Q: What does DFT-PBEsol give for La$_2$Pd (space group R-3m)?
A: The calculated VBM–CBM gap is 0.00 eV.